When a Ga atom (bonded to 4 O; 3.57 Å from the defect) at an O vacancy holding one H (charge -1; as H on metal; the missing O was bonded to 2 Ga and 1 Zn; nearest metals Ga at 1.4 Å, Ga at 2.0 Å, Zn at 2.0 Å, Ga at 3.3 Å and Ga at 3.5 Å) in amorphous Ga-Zn oxide (Ga:Zn = 1:1) is calculated with r²SCAN (remark: not checked against measurements; a learned potential made the glass; metals trap two of the electrons; includes a lasting rearrangement of the glass; without the cell's charged background, about 0.2 eV higher per unit of positive charge; with the core hole its sign may differ), the Ga 1s BE shift (initial state only) vs. mean Ga BE of the defect-free film is -0.10 eV and the initial-state Ga 1s core-level shift (CLS) from the same atom's binding energy in the pristine structure is 0.12 eV.
When a technetium substitutional on titanium (Tc_Ti) in tetragonal TiSrO3 (charge +3, atom: Ti with 6 O at 1.93 to 2.00 Å, 5.5 Å from the defect) is calculated with PBEsol ΔSCF on r²SCAN geometries (remark: such values missed their lab check, which had only other elements), the ΔEB(Ti 2p) relative to the perfect crystal is 0.09 eV.
When Mn on Si's site in 3C-SiC (space group F-43m) (net spin 2 μB at charge +1 and 3 μB at charge 0) is calculated with HISS (remark: such barriers missed their lab check, and real ones can be far lower), the ΔEb for e⁻ capture (Marcus), initial charge state +1 is 1.05 eV, the classical barrier for hole capture at charge state 0 (configuration-coordinate diagram) is 0.85 eV and the Marcus barrier height for hole trapping at the defect with charge 0 is 0.60 eV.
We ran rev-vdW-DF2 on the band of the O-H stretch of weakly hydrogen-bonded OH bonded to Si (one mode per cell) at the reacting site after the step O-H* + SiMe3(NC4H8) → O-SiMe2(NC4H8)* + CH4 on (101)-oriented alpha-cristobalite SiO2 with 4.9 Q3 Si-OH surface sites per nm² (cell area 1.6 nm²) (remark: not checked against measurements; the product may have lower forms) and found that its infrared band strength per cell for out-of-plane polarisation is 5.6 km/mol.
When lithium in an interstitial position (Li_i) in rock-salt PbSe (space group Fm-3m, #225) (each chemical potential set to the energy per atom of the pure element) is calculated with HSE (remark: a lower state may be missing; not checked against measurements), the formation energy ΔEf with the Fermi level at the center of the bandgap is -0.89 eV, the most stable charge state with the Fermi level at midgap is 1 e and the formation energy at the VBM for charge state +1 is -1.25 eV.
We ran r²SCAN on a Zn atom (bonded to 4 O; 3.87 Å from the defect) at an O vacancy holding two H (charge 0; as two H on metals; the missing O was bonded to 4 In; nearest metals In at 2.1 Å, In at 2.3 Å, In at 2.4 Å, In at 2.8 Å and Zn at 3.7 Å) in indium zinc oxide (amorphous, 2 In per 1 Zn) (remark: not checked against measurements; a learned potential made the glass; with the core hole its sign may differ) and found that its Zn 1s BE shift (initial state only) vs. mean Zn BE of the defect-free film is 0.21 eV and its initial-state Zn 1s core-level shift (CLS) from the same atom's binding energy in the pristine structure is 0.01 eV.
When the band of the Ti-Cl stretch of Cl bonded to Mo and Ti (one mode per cell) at the reacting site before the step TiCl3* → TiCl2* + Cl* (earlier: TiCl4 dissociates at its bond to Cl) on pristine Mo(110) slab (cell area 1.1 nm²) is calculated with rev-vdW-DF2 (remark: such values missed their lab check in r2SCAN+rVV10), the wave number (harmonic) is 350 1/cm.
We ran r²SCAN molecular dynamics on one impact of a neutral 25 eV Ar atom on bare Si(100), with buckled dimers (p(2×2)) (incident at 55° from the normal, on a line that passes 0.80 Å from Si at the top and 1.31 Å from Si 1.4 Å below the top, slab at 0 K, depths below the host's highest atom, negative above it) (remark: one trajectory, not a mean) and found that its projectile depth d(t = 1.2 fs) is -2.63 Å, its projectile depth d(t = 7.1 fs) is -2.25 Å, its projectile depth d(t = 13.1 fs) is -1.88 Å, its projectile depth d(t = 19.2 fs) is -1.52 Å, its projectile depth d(t = 26 fs) is -1.19 Å and its projectile depth d(t = 34.2 fs) is -1.04 Å.
We ran optB88-vdW on rev-vdW-DF2 geometries on an ordered monolayer of the carboxylic acid C13H10O2 (R-COOH → RCOO* + ½ H2, R = biphenyl-4-yl) on bare Ir(111) (4.49 molecules per nm², 2 per cell) (remark: this kind of calculation missed its lab check; such changes were mostly too negative; noisy by about 0.05 eV) and found that its work function shift ΔΦ on coating is -2.42 eV.
We ran r²SCAN on an O atom (bonded to 2 In and 1 Ga; 3.48 Å from the defect) at interstitial H (charge -1; as a hydroxyl; nearest metals Zn at 2.6 Å, In at 2.7 Å, Ga at 3.4 Å, Ga at 3.5 Å and Zn at 3.6 Å) in InGaZnO4 (amorphous, low density, 5.24 g/cm³) (remark: such values missed their lab check; a learned potential made the glass; metals trap two of the electrons, and in HSE06 such forms are almost never as stable as charge +1; includes a lasting rearrangement of the glass) and found that its ¹⁷O NMR quadrupolar coupling parameter C_Q is 3.76 MHz and its η (EFG) is 0.53.
When the reaction Cu(P(CH3)3)(Cp)* + O* → Cu(cyclo[CCHCHCHCH])(P(CH3)3)* + OH* on Cu(111) is calculated with harmonic transition-state theory on RPBE//rev-vdW-DF2, the log10 of the site-normalized forward rate constant in s⁻¹ at unit coverages, 200 °C is 5.6, the log10 of the site-normalized forward rate constant in s⁻¹ at unit coverages, 300 °C is 6.8 and the log10 of the site-normalized forward rate constant in s⁻¹ at unit coverages, 400 °C is 7.7.
We ran HSE on Bi on Al's site in GaAl3P4 (space group P-43m) (an ordered alloy) (remark: spin-orbit coupling matters here, and is left out) and found that its charge-state transition level (2+/+) referenced to the VBM is 0.74 eV, its charge-state transition level (2+/+) under the CBM is 1.57 eV, its charge-state transition level (+/0) referenced to the VBM is 1.30 eV and its charge-state transition level (+/0) under the CBM is 1.00 eV.
We ran optB88-vdW on rev-vdW-DF2 geometries on an ordered monolayer of the thiol C7H8S (R-SH → RS* + ½ H2, R = benzyl) on pristine (111) facet of Rh (1-molecule cell, 3.22 molecules/nm²) (remark: not checked against measurements; noisy by about 0.05 eV) and found that its substrate work function before coating is 5.47 eV.
We ran rev-vdW-DF2 on an ordered monolayer of the phosphonic acid C11H26NO3P (R-PO(OH)2 → RPO3H* + H*, R = 11-aminoundecyl, H* on a surface anion) on bare AlN(10-10) surface (2-molecule cell, 4.32 molecules/nm²) (remark: this kind of calculation missed its lab check; protons moved, so the layer isn't quite the equation's product; the molecules pull a cation off the surface, and may etch it) and found that its height of the monolayer's topmost atom above that of the uncoated surface, excluding hydrogen atoms is 14.7 Å.
When substitutional platinum (Pt_C) in C (space group Fd-3m, #227) (charge +1, spin 1/2, about C3v symmetry, nucleus: Pt with 7 C at 1.86 to 2.52 Å, part of the defect, 1.86 Å from the atom with the most spin) is calculated with PBEsol on HSE06 geometries, the Voronoi spin population of the atom is 0.228 electrons.
When Sc:Hf0.75Zr0.25O2 in the non-polar Pbcn phase, with Sc on 6.25% of cation sites and compensating V_O on 1.56% of O sites (fully relaxed Hf23Zr7Sc2O63 supercell, one special quasi-random structure) is calculated with GGA-PBEsol (remark: not checked against measurements), the minimum pseudocubic lattice parameter is 4.941 Å, the second-longest pseudocubic lattice parameter is 5.194 Å and the largest pseudocubic lattice parameter is 5.664 Å.
We ran HSE06 on r²SCAN geometries on an O atom (bonded to 4 In; 2.75 Å from the defect) at interstitial H (charge +1; as a hydroxyl; nearest metals Ga at 2.5 Å, In at 2.6 Å, In at 2.8 Å, In at 3.1 Å and In at 3.3 Å) in amorphous oxide with a metal composition of In:Ga:Zn = 3:2:1 (remark: such values missed their lab check; a learned potential made the glass) and found that its ¹⁷O NMR quadrupolar coupling parameter C_Q is -2.78 MHz.
We ran r²SCAN on nitrogen in an interstitial position (N_i) in TiB2 (space group P6/mmm, #191) (lowest-energy site, N coordinated by 2 B, host B pushed off lattice sites, relative to N2 gas) (remark: not checked against measurements) and found that its solution energy without ZPE correction is 4.65 eV and its solution energy E_sol including zero-point energy is 4.70 eV.
When Ti at the coherent Ir(111)/Ru(0001) interface (areal solute density 1/0.77 nm⁻², commensurate 1:1 surface cells, θ = 0°, ε(Ru) = 0.5%, 0.5%) is calculated with r²SCAN (remark: not checked against measurements; an idealized interface, with no sites tried inside the Ru), the E_seg,min (from a bulk Ir substitutional site, negative if bound) is 0.16 eV.
We ran r²SCAN on an As vacancy near the interface of Al2O3 on cation-terminated In0.5Ga0.5As(001) (7.9 Å into the In0.5Ga0.5As from interface 1, the upper cation-terminated (001) face of In0.5Ga0.5As against Al2O3, at a site bonded to 2 Ga + 2 In) (remark: one site in one model; not converged with the cell's size; the same calculation in HSE06 missed its lab check) and found that its effective electron correlation energy, U_eff, of the defect in charge state 0 is -0.04 eV and its effective electron correlation energy, U_eff, of the defect in charge state -1 is 0.40 eV.
When a boron substitutional on oxygen (B_O) in ZnO (q = +3, B relaxed off-site to a vacancy–interstitial-like geometry, no electron–phonon scattering, defect density 1e20 cm⁻³, isotropic average) is calculated with r²SCAN + T-matrix and Boltzmann transport (remark: this method missed its lab check on dopants that give free carriers), the phonon thermal conductivity at 300 K with the defect's mass mismatch but unchanged force constants is 48.0 W/(m K).
When the N dopant at the O site of amorphous Ga-Zn-O with cation ratio Ga:Zn = 1:2 (average of 4 substituted O sites with 1 Ga and 3 Zn neighbors) is calculated with HSE (remark: a learned potential made the glass; not checked against measurements, and a related check on crystals missed), the reaction energy Er for occupying the vacant O site from ½N2 (charge state going from 0 to -1, electron chemical potential at the CBM, negative if downhill) is 0.10 eV and the reaction energy Er for occupying the vacant O site from ½N2 (charge state going from +2 to -1, electron chemical potential at the CBM, negative if downhill) is -0.68 eV.
When an O atom (bonded to 2 In and 1 Ga; 3.07 Å from the defect) at interstitial H (charge -1; as H on metal; nearest metals In at 1.8 Å, In at 2.0 Å, Zn at 2.4 Å, Zn at 2.7 Å and In at 3.2 Å) in amorphous oxide with a metal composition of In:Ga:Zn = 2:1:2 is calculated with LAK on r²SCAN geometries (remark: such values missed their lab check; a learned potential made the glass; usually not the lowest form at this charge), the ¹⁷O NMR quadrupolar coupling parameter C_Q is 3.86 MHz.
When heavily doped InGaZnO4 (R3m) in which 1.4×10²¹ scandium atoms per cm³ replace 11.1% of the gallium atoms (Ga and Zn ordered into separate layers, periodic impurities in the neutral charge state, lattice vectors from r2SCAN before doping, SOC off) is calculated with r²SCAN (remark: the same calculation in HSE06 missed its lab check), the calculated ΔEg on doping (host-like band edges) is 0.128 eV.